Computed values

compound & symmetry & case & functional & remark & result \\
\hline
YMg3 & No. 221 & - & WC & without LO-TO splitting & highest optical phonon frequency at Γ 232 cm^-1 \\
ordered W0.5Mo0.5N & No. 156 & - & vdW-DF-cx & - & density of states N(E) averaged over approximately EF ± 0.2 eV 0.652 states/eV per atom; ⟨vF⟩ 3.702 10⁵ m/s \\
CuIrCa2C & No. 123 & - & DFT (r2SCAN) & - & calculated energy gap 0.00 eV \\
Zn3CdMg2O6 & No. 156 & - & DFT (PBEsol) & - & E_f -1.76 eV/atom \\
Al2Co2Ta & No. 69 & - & DFT (r2SCAN) & - & density of states N(E) averaged over approximately EF ± 0.4 eV 0.624 states/eV per atom; spin polarization around the Fermi energy -49.53 %; max. Γ phonon freq. (computed cell) 345.1 cm^-1; highest spin moment of any atom 1.722 Bohr magnetons \\
Rh3CoS8 & No. 166 & - & r2SCAN+rVV10 & without LO-TO splitting & highest optical phonon frequency at Γ 343 cm^-1 \\
diplatinum silicide & No. 71 & fixed Cu2Si cell & DFT (LDA) & - & density of states N(E) averaged over approximately EF ± 0.2 eV 0.587 states/eV per atom \\
Nb2S & No. 129 & +2% uniaxial strain parallel to [110] & r2SCAN+D3(BJ) & - & mean transverse strain ε_trans -0.522 % \\
MoPt2-type VPt2 & Immm & -2.25% biaxial strain in the (010) plane & rev-vdW-DF2 & - & density of states N(E) averaged over approximately EF ± 0.2 eV 0.654 states/eV per atom; ⟨vF⟩ 4.993 10⁵ m/s; strain-induced change in total energy 16.80 meV atom⁻¹; mean biaxial stress (tension positive) -8.681 GPa \\
Mo4C3Si & Pmm2 & - & DFT (PBEsol) & - & intrinsic resistivity at 300 K 23.1 μΩ cm \\
BaMn2Bi2 & I4/mmm & at 2 GPa & DFT (PBEsol) & - & lowest zone-center optical phonon frequency (negative if imaginary) 46.11 cm^-1 \\
CoMnLaGe2 & No. 119 & - & HSEsol & doubtful & volume 18.6 Å³ per atom \\
TaVPt2Al2 & P-4m2 & - & HSEsol+SOC & - & CBM effective mass 0.27 m₀ \\
AuCuBa2 & No. 194 & +1.5% strain along [1-100], no Poisson relaxation & DFT (LDA) & - & density of states N(E) averaged over approximately EF ± 0.2 eV 0.537 states/eV per atom; strain-induced change in total energy 1.152 meV atom⁻¹; uniaxial stress (tension positive) 0.763 GPa \\
ordered BeGeP1.5Sb0.5 & No. 5 & - & DFT (r2SCAN) & - & calculated energy gap 0.64 eV \\
Sr2BaSb2 & No. 164 & - & DFT (PBEsol) & doubtful & static εr 18.2 \\